DFT results

r²SCAN+rVV10 run on tiemannite (HgSe) finished: Raman shift of the strongest line = 121 cm-1
r²SCAN+rVV10 and r²SCAN run on AgAlGeSe4 (I-4, No. 82) finished: Raman shift of the strongest line = 178 cm-1, percent of the area under the Raman spectrum due to the strongest band = 24, absolute Raman efficiency of the dominant peak = 3900 ×10⁻⁹ per cm per sr, Raman scattering efficiency dS/dΩ summed over all modes = 16000 ×10⁻⁹ per cm per sr, average electronic dielectric constant = 7.11
r²SCAN+rVV10 and r²SCAN run on GeO (Pca21, No. 29) finished: Raman shift of the strongest line = 276 cm-1, percent of the area under the Raman spectrum due to the strongest band = 61, absolute Raman efficiency of the dominant peak = 1200 ×10⁻⁹ per cm per sr, Raman scattering efficiency dS/dΩ summed over all modes = 1900 ×10⁻⁹ per cm per sr, average electronic dielectric constant = 5.13
DFT (r2SCAN) run on Na3POS3 (Cmc21, No. 36) finished: Raman shift of the strongest line = 468 cm-1, percent of the area under the Raman spectrum due to the strongest band = 27, absolute Raman efficiency of the dominant peak = 160 ×10⁻⁹ per cm per sr, Raman scattering efficiency dS/dΩ summed over all modes = 590 ×10⁻⁹ per cm per sr, average electronic dielectric constant = 3.30
r²SCAN+rVV10 and r²SCAN run on BaI2 (P-62m, No. 189) finished: Raman shift of the strongest line = 61 cm-1, percent of the area under the Raman spectrum due to the strongest band = 24, absolute Raman efficiency of the dominant peak = 24 ×10⁻⁹ per cm per sr, Raman scattering efficiency dS/dΩ summed over all modes = 98 ×10⁻⁹ per cm per sr, average electronic dielectric constant = 4.14
r²SCAN+rVV10 and r²SCAN run on BaCuPS4 (I-4) finished: Raman shift of the strongest line = 407 cm-1, percent of the area under the Raman spectrum due to the strongest band = 49, absolute Raman efficiency of the dominant peak = 3100 ×10⁻⁹ per cm per sr, Raman scattering efficiency dS/dΩ summed over all modes = 6200 ×10⁻⁹ per cm per sr, average electronic dielectric constant = 5.27
DFT (r2SCAN) run on Mg2GeSiN4 (Pmn21, No. 31) finished: Raman shift of the strongest line = 650 cm-1, percent of the area under the Raman spectrum due to the strongest band = 20, absolute Raman efficiency of the dominant peak = 61 ×10⁻⁹ per cm per sr, Raman scattering efficiency dS/dΩ summed over all modes = 310 ×10⁻⁹ per cm per sr, average electronic dielectric constant = 4.40
DFT (r2SCAN) run on C15 LaNi2 (Fd-3m, No. 227) finished: Raman shift of the strongest line = 129 cm-1
DFT (r2SCAN) run on α-Sr2P2O7 finished: Raman shift of the strongest line = 1062 cm-1, percent of the area under the Raman spectrum due to the strongest band = 25, absolute Raman efficiency of the dominant peak = 35 ×10⁻⁹ per cm per sr, Raman scattering efficiency dS/dΩ summed over all modes = 140 ×10⁻⁹ per cm per sr, average electronic dielectric constant = 2.57
r²SCAN+rVV10 and r²SCAN run on Ba2SrBi2 (Cmc21, No. 36) finished: Raman shift of the strongest line = 65 cm-1, percent of the area under the Raman spectrum due to the strongest band = 21, absolute Raman efficiency of the dominant peak = 1200 ×10⁻⁹ per cm per sr, Raman scattering efficiency dS/dΩ summed over all modes = 5900 ×10⁻⁹ per cm per sr, average electronic dielectric constant = 8.63
r²SCAN+rVV10 and r²SCAN run on Mg3Te2Se (Cc, No. 9) finished: Raman shift of the strongest line = 285 cm-1, percent of the area under the Raman spectrum due to the strongest band = 43, absolute Raman efficiency of the dominant peak = 65 ×10⁻⁹ per cm per sr, Raman scattering efficiency dS/dΩ summed over all modes = 150 ×10⁻⁹ per cm per sr, average electronic dielectric constant = 4.79
DFT (r2SCAN) run on GePN3 (P21, No. 4) finished: Raman shift of the strongest line = 272 cm-1, percent of the area under the Raman spectrum due to the strongest band = 33, absolute Raman efficiency of the dominant peak = 240 ×10⁻⁹ per cm per sr, Raman scattering efficiency dS/dΩ summed over all modes = 720 ×10⁻⁹ per cm per sr, average electronic dielectric constant = 4.36
DFT (r2SCAN) run on Y2MgSnO6 (R3, No. 146) finished: Raman shift of the strongest line = 639 cm-1, percent of the area under the Raman spectrum due to the strongest band = 33, absolute Raman efficiency of the dominant peak = 76 ×10⁻⁹ per cm per sr, Raman scattering efficiency dS/dΩ summed over all modes = 230 ×10⁻⁹ per cm per sr, average electronic dielectric constant = 3.80
DFT (r2SCAN) run on Sc2Se2S (C2/m, No. 12) finished: Raman shift of the strongest line = 159 cm-1, percent of the area under the Raman spectrum due to the strongest band = 24, absolute Raman efficiency of the dominant peak = 840 ×10⁻⁹ per cm per sr, Raman scattering efficiency dS/dΩ summed over all modes = 3500 ×10⁻⁹ per cm per sr, average electronic dielectric constant = 8.11
DFT (r2SCAN) run on ZnInGaSe2S2 (C2) finished: Raman shift of the strongest line = 180 cm-1, percent of the area under the Raman spectrum due to the strongest band = 23, absolute Raman efficiency of the dominant peak = 830 ×10⁻⁹ per cm per sr, Raman scattering efficiency dS/dΩ summed over all modes = 3600 ×10⁻⁹ per cm per sr, average electronic dielectric constant = 6.03
DFT (r2SCAN) run on IrP2 (P21/c) finished: Raman shift of the strongest line = 469 cm-1, percent of the area under the Raman spectrum due to the strongest band = 26, absolute Raman efficiency of the dominant peak = 2100 ×10⁻⁹ per cm per sr, Raman scattering efficiency dS/dΩ summed over all modes = 8200 ×10⁻⁹ per cm per sr, average electronic dielectric constant = 15.03
r²SCAN+rVV10 and r²SCAN run on SrCaMgSbAs (Cmc21) finished: Raman shift of the strongest line = 100 cm-1, percent of the area under the Raman spectrum due to the strongest band = 16, absolute Raman efficiency of the dominant peak = 490 ×10⁻⁹ per cm per sr, Raman scattering efficiency dS/dΩ summed over all modes = 3000 ×10⁻⁹ per cm per sr, average electronic dielectric constant = 8.32
DFT (r2SCAN) run on CaZn7O8 (P3m1, No. 156) finished: Raman shift of the strongest line = 532 cm-1, percent of the area under the Raman spectrum due to the strongest band = 15, absolute Raman efficiency of the dominant peak = 19 ×10⁻⁹ per cm per sr, Raman scattering efficiency dS/dΩ summed over all modes = 130 ×10⁻⁹ per cm per sr, average electronic dielectric constant = 4.16
DFT (r2SCAN) run on Li2C2O4 (P21/c, No. 14) finished: Raman shift of the strongest line = 1479 cm-1, percent of the area under the Raman spectrum due to the strongest band = 25, absolute Raman efficiency of the dominant peak = 88 ×10⁻⁹ per cm per sr, Raman scattering efficiency dS/dΩ summed over all modes = 350 ×10⁻⁹ per cm per sr, average electronic dielectric constant = 2.52
DFT (r2SCAN) run on Pb5Zr2Ti3O15 (Pmm2) finished: Raman shift of the strongest line = 160 cm-1, percent of the area under the Raman spectrum due to the strongest band = 15, absolute Raman efficiency of the dominant peak = 630 ×10⁻⁹ per cm per sr, Raman scattering efficiency dS/dΩ summed over all modes = 4200 ×10⁻⁹ per cm per sr, average electronic dielectric constant = 5.81
DFT (r2SCAN) run on RhSi3P3 (P21, No. 4) finished: Raman shift of the strongest line = 336 cm-1, percent of the area under the Raman spectrum due to the strongest band = 7, absolute Raman efficiency of the dominant peak = 660 ×10⁻⁹ per cm per sr, Raman scattering efficiency dS/dΩ summed over all modes = 8900 ×10⁻⁹ per cm per sr, average electronic dielectric constant = 14.94
DFT (r2SCAN) run on InV3O9 (C2/c, No. 15) finished: Raman shift of the strongest line = 1007 cm-1, percent of the area under the Raman spectrum due to the strongest band = 30, absolute Raman efficiency of the dominant peak = 330 ×10⁻⁹ per cm per sr, Raman scattering efficiency dS/dΩ summed over all modes = 1100 ×10⁻⁹ per cm per sr, average electronic dielectric constant = 3.55
DFT (r2SCAN) run on orthorhombic LaRhO3 finished: Raman shift of the strongest line = 373 cm-1, percent of the area under the Raman spectrum due to the strongest band = 20, absolute Raman efficiency of the dominant peak = 1800 ×10⁻⁹ per cm per sr, Raman scattering efficiency dS/dΩ summed over all modes = 9000 ×10⁻⁹ per cm per sr, average electronic dielectric constant = 9.74
DFT (r2SCAN) run on LaMoO4Br (Pc, No. 7) finished: Raman shift of the strongest line = 903 cm-1, percent of the area under the Raman spectrum due to the strongest band = 30, absolute Raman efficiency of the dominant peak = 510 ×10⁻⁹ per cm per sr, Raman scattering efficiency dS/dΩ summed over all modes = 1700 ×10⁻⁹ per cm per sr, average electronic dielectric constant = 4.38